Calculated properties

1. RbV$_{2}$O$_{5}$ (Pmmn, no. 59): WC (remark: doubtful: it includes the strain energy of another functional's geometry) formation energy from the elements -2.5 eV per atom
2. ZrMoN$_{2}$ (P$\bar{3}$m1, no. 164), P$\bar{3}$m1-type order, 8% pairs of dissimilar atoms: MS2 (remark: doubtful: it includes the strain energy of another functional's geometry) formation energy from the elements -0.9 eV per atom
3. SnGe2Si (Cm), Cm order with 62% unlike pairs: PET-MAD-S 1.6 (machine-learned potential) formation energy from the elements 0.1 eV per atom
4. La$_{2}$FeAlO$_{6}$ (C2/m, no. 12): RPBE (remark: doubtful: it includes the strain energy of another functional's geometry) formation energy from the elements -2.7 eV per atom